Simulation summary

crystal; symmetry; system; method; calculated band gap [eV]
PbCu₂O₃; Pmmn, no. 59; -; DFT-HSE06; 0.00
Hf2TiW3C2; P3m1; +2.25% biaxial strain in the (0001) plane; DFT-HSE06; 0.00
ScGa; Pnma; -; r2SCAN+SOC; 0.00
NbCo₃Ge₂; P4/mmm, no. 123; -; WC; 0.00